aqueous scission of the Si-Si bond in SiH(OH)-Si by water, assisted by NH₃, on the edge of a 10-atom silicon cage terminated with H, a cluster model of Si (100), associative alternative to the lowest reaction path identified, at 1 M etchant with 3 more explicit waters | PBE0-D3(BJ)/SMD//B3LYP-D4 (remark: this method missed its lab check; the vibrations don't confirm a saddle) | ΔG‡(25 °C, largest rise from reactants or any earlier minimum) 56.1 kJ mol⁻¹
(0001) surface of β-Si₃N₄ bearing 6.0 NH₂ and 6.0 NH per square nanometer, band of the skeletal bend at CH bonded to two C and Ru (mixed with the bend of CH bonded to two C and Ru; skeletal bend at Ru bonded to five C and N; the higher in wavenumber of 2 such; 2 modes per cell) at the reacting site after the step N-H* + RuCp2 → N-Ru(C5H5)* + CpH, slab model with a cell area of 1.5 nm² | HSE06-D3(BJ) (remark: such values missed their lab check in r2SCAN+rVV10; the product may have lower forms) | intensity-weighted centroid of the harmonic frequencies 829 cm^-1